{"formula": "orthorhombic Hf2TiPd3", "sg": "Cmmm, no. 65", "xc": "DFT-r2SCAN", "avg. Bader vol. (Hf) [Å^3]": 13.7, "avg. Bader vol. (Ti) [Å^3]": 12.6, "avg. Bader vol. (Pd) [Å^3]": 21.8}
{"formula": "tetragonal MgMnInO4", "sg": "P4122, no. 91", "xc": "r²SCAN+U", "avg. Bader vol. (Mg) [Å^3]": 4.6, "avg. Bader vol. (Mn) [Å^3]": 7.9, "avg. Bader vol. (In) [Å^3]": 14.3, "avg. Bader vol. (O) [Å^3]": 13.5}